Calculations on Al4Ni2CoFeIr4Zr4 in No. 121 with GAM (remark: doubtful) yield an energy of mixing from Zr2Ir2CoNiAl2 and Zr2Ir2FeNiAl2 in the P-4m2 structure of -1.498 meV/atom.